Simulation summary

- Zr2TaSn2C2 (space group R-3m): r2SCAN formation energy from the elements -0.64 eV/atom
- nickeline (nickel arsenide) (space group #194): r2SCAN bulk modulus B0 149 GPa
- orthorhombic cadmium stannate: r2SCAN ρ_calc 7.62 g cm⁻³, decomposition energy (negative if stable) -16 meV/atom, cohesion energy 3.94 eV/atom
- Li12CH16 (space group #217): r2SCAN G 18 GPa, Young's modulus E 42 GPa